Calculated properties

According to transition-state theory on optB88-vdW//r2SCAN+rVV10 (no better than guessing on published processes), the initial uptake of tricarbonyl(trimethylenemethane)ruthenium after the inhibitor aniline (100 Pa; a layer with a one-molecule gap in each cell wherever it stays) on clean Ru(0001) versus hydroxylated monoclinic ZrO₂(1̄11) with bridging OH at 4.5 per nm² (precursor at 10 Pa) (remark: r2SCAN+rVV10 missed its lab check on sticking probabilities; first steps on ideal surfaces, not a film's selectivity; the limits are for a further step that takes 1 s or no time; this approach missed its lab check on selectivity; uptake on Ru(0001) may be too high) has a lower bound on the base-10 logarithm of the uptake rate on Ru(0001) relative to ZrO₂ at 150 °C of 0.0 and an upper limit of the log10 uptake-rate ratio Ru(0001)/ZrO₂ at 150 °C of 12.8.